First-principles data

C2H4ONF in P-1, triclinic | r2SCAN+rVV10 shifted to the HSE06 gap | threshold energy for direct absorption of 1 per micrometer 6.57 eV | calculated energy difference ΔE (absorption onset minus band gap) 0.14 eV | threshold energy for direct absorption of 10 per micrometer 6.98 eV | 589 nm absorption coefficient due to k-conserving transitions 0.00 per μm | ideal solar cell efficiency η (thickness L = 0.5 μm, direct absorption) 0.0 %
C2H6CuISe in P21/c | r2SCAN+rVV10 | average QTAIM charge of Cu 0.36 e | average QTAIM charge of C -0.24 e | average QTAIM charge of H 0.07 e | average QTAIM charge of Se 0.20 e | average QTAIM charge of I -0.49 e
AsIrPd in P4/nmm, tetragonal | r2SCAN | unscreened intraband plasma energy 3.06 eV | minimum Drude plasma frequency over polarization directions 2.75 eV | lowest plasmon excitation energy 21.12 eV | solar absorptance αs (opaque) 47 % | luminous transmittance T_lum for a 10 nm thin film 18 % | hyperbolic bandwidth 0.00 eV
BaScSi in P4/nmm | r2SCAN | spectral position of the reflectivity minimum 420 nm | reflectance at the dip 40 %
O12Ra4ReScW in R3m, rhombohedral | r2SCAN shifted to the HSE06 gap | threshold energy for direct absorption of 1 per micrometer 3.45 eV | calculated energy difference ΔE (absorption onset minus band gap) 0.17 eV | threshold energy for direct absorption of 10 per micrometer 3.71 eV | 589 nm absorption coefficient due to k-conserving transitions 0.00 per μm | ideal solar cell efficiency η (thickness L = 0.5 μm, direct absorption) 1.5 %
Ag2O8Rh3 in C2/m, monoclinic | r2SCAN | magnetic moment per atom 0.1 μB per atom
Sr2CuAu4Zn3 in P-4m2 | r2SCAN | volume per atom 21 Å3/atom
C14H4N4O2S2 in P21/c, monoclinic | r2SCAN+rVV10 | energy separation between the two highest valence bands 0.00 eV
AlBaHPb in P3m1, trigonal | r2SCAN+rVV10 | per-atom electron population of the occupied Pb(6p) states 3.5 | centroid of the occupied Pb 6p PDOS (E_VBM = 0) -1.70 eV | per-atom electron population of the occupied H(1s) states 1.3 | centroid of the occupied H 1s PDOS (E_VBM = 0) -4.85 eV
K3O6PtZn2 in C2/m, monoclinic | r2SCAN | nearest-neighbour bond length d(Pt–O) 2.02 Å | nearest-neighbour bond length d(Zn–O) 2.14 Å | nearest-neighbour bond length d(K–O) 2.61 Å
Na2NbSe3 in P-1, triclinic | r2SCAN shifted to the HSE06 gap | principal refractive index at 589 nm (axis inclined 40° to c) 3.01 | n(589 nm) at 30° from the a axis 3.18 | n(589 nm) at 60° from the a axis 3.91
AlAu4MgSc2 in R-3m, rhombohedral | r2SCAN | ρλ along the worst axis 13.4 ×10⁻¹⁶ Ω m²
Sc2Pt2In3Ge in Cm | r2SCAN | average Bader volume per Sc atom 12.4 Å^3 | average Bader volume per Pt atom 25.4 Å^3 | average Bader volume per In atom 21.3 Å^3 | average Bader volume per Ge atom 18.0 Å^3
V2B in I4/mcm | r2SCAN | C_abs/V of a small sphere in water (400–700 nm) 10 μm²/μm³ | C_abs/V of a small sphere in water (700–1350 nm) 3.7 μm²/μm³
AgCl12Cu5 in P-1, triclinic | HSE06 | largest magnitude of the magnetisation integrated over one Cu-centred atomic sphere 0.66 μB | largest magnitude of the magnetisation integrated over one Ag-centred atomic sphere 0.40 μB | largest magnitude of the magnetisation integrated over one Cl-centred atomic sphere 0.19 μB
AuGa3Y2 in Cm, monoclinic | r2SCAN | shear modulus G 52.4 GPa | tensile modulus 132 GPa | ν 0.25 | D_calc 7.94 g/cm3 | incompressibility K 87.0 GPa | universal elastic anisotropy (AU) 0.29
Cu4HoIn in F-43m, cubic | r2SCAN | DOS(EF) 0.052 per eV per atom
EuYSi2O7 in C2 | r2SCAN shifted to the HSE06 gap | RI (long-wavelength limit) 1.71 | ε_inf 2.91 | index of refraction at 589 nm 1.73 | Δn (long-wavelength limit) 0.064 | Δn(589 nm) 0.075 | Abbe number Vd 29
AgMnO7P2 in P21/c, monoclinic | r2SCAN+U | ratio of bulk to shear moduli (K/G) 2.26 | vl 5.40 km s⁻¹ | vt 2.85 km s⁻¹ | Debye sound velocity vD 3.19 km s⁻¹ | Debye characteristic temperature 415 K | minimum phonon thermal conductivity 1.2 W/m·K
Al4Ca3Cu4 in I-43m, cubic | r2SCAN | C_abs/V of a small sphere in water (400–700 nm) 21 μm²/μm³ | C_abs/V of a small sphere in water (700–1350 nm) 4.5 μm²/μm³
Cu5Ga2Zn2 in C2/m, monoclinic | r2SCAN | unscreened intraband plasma energy 7.13 eV | minimum Drude plasma frequency over polarization directions 6.18 eV | lowest plasmon excitation energy 14.27 eV | −Re(ε)/Im(ε) at a wavelength of 633 nm 1.2 | solar absorptance αs (opaque) 25 % | luminous transmittance T_lum for a 10 nm thin film 33 %
As4RhSi4 in P1, triclinic | r2SCAN | unscreened intraband plasma energy 3.05 eV | minimum Drude plasma frequency over polarization directions 2.62 eV | lowest plasmon excitation energy 18.69 eV | solar absorptance αs (opaque) 60 % | luminous transmittance T_lum for a 10 nm thin film 38 % | hyperbolic bandwidth 0.00 eV
BGe2Ir2Sr2 in C2/m, monoclinic | r2SCAN | per-atom electron population of the occupied Ir(5d) states 8.1 | DOS-weighted average of E − EF over occupied Ir 5d states -3.50 eV | per-atom electron population of the occupied Ge(4s) states 1.6 | DOS-weighted average of E − EF over occupied Ge 4s states -8.86 eV | per-atom electron population of the occupied Ge(4p) states 3.2 | DOS-weighted average of E − EF over occupied Ge 4p states -3.13 eV
Al16Ir9La2 in Immm, orthorhombic | r2SCAN | per-atom electron population of the occupied La(5d) states 2.2 | DOS-weighted average of E − EF over occupied La 5d states -2.69 eV | per-atom electron population of the occupied La(4f) states 0.2 | DOS-weighted average of E − EF over occupied La 4f states -1.92 eV | per-atom electron population of the occupied Ir(5d) states 8.2 | DOS-weighted average of E − EF over occupied Ir 5d states -3.29 eV